DFT results

RhSi in Pnma, P on Si's site near Si on Rh's site by r2SCAN (remark: not checked against measurements) → formation energy relative to that of P on Rh's site -0.25 eV